{"formula": "Rb2MoO3(SeO3)", "sg": "Pnma, no. 62", "xc": "r2SCAN", "44 component of the elastic stiffness tensor in Voigt notation [GPa]": 11.1, "55 component of the elastic stiffness tensor in Voigt notation [GPa]": 14.0, "66 component of the elastic stiffness tensor in Voigt notation [GPa]": 22.9}
{"formula": "C11H10ClNO3", "sg": "P21, no. 4", "xc": "r2SCAN+rVV10", "shortest H–O bond length [Å]": 1.00, "shortest H–N bond length [Å]": 1.02, "shortest C–H bond length [Å]": 1.08, "shortest C–O bond length [Å]": 1.22, "first-neighbor distance r(C–C) [Å]": 1.35, "shortest C–Cl bond length [Å]": 1.73}